Simulation summary

* BPSG oxide with atomic ratios B/Si = 3/14 and P/Si = 2/14 (simulation cell Si28B6P4O75), reaction Si-O + HBr → Si-Br + H-O of one molecule with one Si-O bond, at one 1.62 Å bond picked for a low transition state, with the attacked Si bonded to 4 O, and the leaving O to 1 B and 1 Si at an angle of 123° to the bond, in the product: r2SCAN+rVV10 (remark: the glass is a bond-switching model; other bonds change too) distance from the attacked Si to the leaving O 3.89 Å, distance from the attacked Si to the molecule's Br 2.16 Å, distance from the molecule's Br to the transferred H 3.71 Å, distance from the leaving O to the transferred H 0.98 Å
* the reaction CH3OH* → CH2OH* + H* on Ir(111) precovered with 1.9 (EtCp) per nm², 1.61 nm² cell: optB88-vdW//rev-vdW-DF2 (remark: the same calculation in rev-vdW-DF2 missed its lab check on clean surfaces' barriers) activation barrier from the adsorbed reactant 0.81 eV, reverse activation barrier from the separately adsorbed products 0.76 eV
* clean MgO(100) surface, one impact of a neutral 35 eV Ar atom, incident along the normal, aimed at a point 0.1 Å from the highest Mg atom, on a line that passes 0.10 Å from Mg at the top and 0.09 Å from O 2.1 Å below the top, slab at 0 K, depths below the host's highest atom, negative above it: r2SCAN molecular dynamics (remark: the total energy wasn't well conserved; one trajectory, not a mean) kinetic energy of the slab (at 208.3 fs) 10.31 eV
* Si cluster model SiH(SiH3)2-H undergoing Si-H oxidation by H2O2 in water, 2 further explicit waters, etchant at 1 mol/L, multistep oxidation: ωB97M-V/C-PCM//B3LYP-D4 (remark: this method missed its lab check) Gibbs energy barrier at 25 °C (largest rise from the reactants or any minimum reached first) 145.2 kJ/mol, log10 of the Eyring rate per bond in s⁻¹ (25 °C, 1 mol/L of etchant) -12.6
* interstitial O in amorphous In-Zn oxide (In:Zn = 1:5), at a site where it rests at charge 0 as a peroxide ion, with O bonded to In at 2.16 Å, In at 2.21 Å, and O bonded to Zn at 1.97 Å, Zn at 2.00 Å: DFT-r2SCAN (remark: a learned potential made the glass; not checked against measurements, and a related check on crystals missed; one site in one model; includes a lasting rearrangement of the glass) transition level above valence band (0/-2) 0.10 eV
* one H2O molecule incorporated in a-Ga2O3 (intact or as two OH groups), at a site beside a void where it rests at charge 0 as two hydroxyls, with O bonded to Ga at 1.82 Å, Ga at 2.08 Å, and O bonded to Ga at 1.88 Å, Ga at 1.98 Å, Fermi level at the conduction band minimum, against water vapour: DFT-HSE06 (remark: a learned potential made the glass; not checked against measurements, and a related check on crystals missed; without dispersion; one site in one model) formation energy (charge 0) -1.30 eV
* low quartz (SiO2), Pb_Si, charge -1, spin 1/2, about C1 symmetry, nucleus: O with 1 Si at 1.58 Å and 1 Pb at 2.10 Å, 2.1 Å from the atom with the most spin: DFT-HSE06 net p spin on the atom (in its PAW sphere) 0.087 electrons
* reaction Ru(cymene)(chd)* + O* → Ru(cyclo[C(CH(CH3)2)CHCHC(CH2)CHCH])(chd)* + OH* on Ru(0001), chd: 1,3-cyclohexadiene, cymene: p-cymene: harmonic transition-state theory on rev-vdW-DF2 (remark: this method missed its lab check on barriers; an adsorbate's ring lies on the surface, and has nearly left its metal) log10 of the backward rate constant in s⁻¹ (300 °C, per site at unit coverages) -16.7